Q: What does revTPSS give for W2MoSe9 (space group Cmmm) (remark: doubtful: it includes the strain energy of another functional's geometry)?
A: The formation energy per atom is 0.21 eV atom⁻¹.